Simulation summary

orthorhombic BrInO<sub>3</sub>Sn (Pmmm, no. 47), Ga<sub>Sn</sub>, site fraction 1/4 / DFT-PBEsol / unit cell dimension a: 3.567 Å / lattice parameter b: 4.000 Å / unit cell dimension c: 6.549 Å / avg. dopant–NN distance (6 neighbors): 2.091 Å / relative change in volume per atom: -1.590 %